DFT results

## In2B3N2Sb3 (space group Imm2)
HSE06 hybrid DFT results
theoretical electronic band gap: 0.0 eV

## 3R-MoS2 (space group R3m)
GFN1-xTB (tight binding) results
remark: doubtful: it relaxed to a cell whose proportions differ from the given one's by over 8%
theoretical electronic band gap: 1.0 eV